With r2SCAN on r2SCAN+rVV10 geometries, we obtain for a C atom (in C7H12HfNS; bonded to 3 H and N; one of 2 alike) of the adsorbed product of the step O-Hf(C5H5)(NMe2)2* + H2S → O-Hf(C5H5)(NMe2)(SH)* + HNMe2 (earlier: HfCp(NMe2)3 binds at O-H and loses NMe2 as HNMe2) on α-cristobalite SiO2(101) surface with 4.9 single silanol groups per nm² (surface coverage 0.61 nm⁻²) (remark: the product may have lower forms) an atoms-in-molecules (AIM) charge on C in the ground state of 0.34 e, a Bader charge on core-ionised C, counting the hole's positive charge of -0.74 e, a number of electrons gained by the adsorbate on core-hole formation from Bader analysis, which overestimates the charge transfer of 0.09 and a range of initial-state C 1s core-level shifts among like atoms (max − min) of 0.08 eV.
With r2SCAN on r2SCAN+rVV10 geometries, we obtain for a C atom (bonded to 3 H and N; one of 10 alike) of intact adsorbed Ta(NMe2)5 on O-precovered Ru(0001) (0.25 ML, hcp sites, 2×2) (surface coverage 0.99 nm⁻²) (remark: the hole is probably overscreened in this small cell) a Bader charge on core-ionised C, counting the hole's positive charge of -0.74 e and a number of electrons gained by the adsorbate on core-hole formation from Bader analysis, which overestimates the charge transfer of 0.43.
With r2SCAN on r2SCAN+rVV10 geometries, we obtain for a C atom (bonded to O and Ru, and to 3 Mo of the surface) of intact adsorbed tricarbonyl(1,3-cyclohexadiene)ruthenium on half-monolayer (2×1) phase of O in triply coordinated sites on Mo(110) (surface coverage 0.89 nm⁻²) (remark: at best metastable, as a reacted form is lower) an atoms-in-molecules (AIM) charge on C in the ground state of 0.04 e, a Bader charge on core-ionised C, counting the hole's positive charge of -0.56 e and a number of electrons gained by the adsorbate on core-hole formation from Bader analysis, which overestimates the charge transfer of 1.09.
Calculations on C_{i} in monoclinic HfO2 (charge +2, atom: C with 2 O at 1.32 to 1.34 Å and 2 Hf at 2.35 to 2.62 Å, part of the defect) with DFT (r2SCAN) yield a QTAIM atomic charge of C in the ground state of 1.16 e.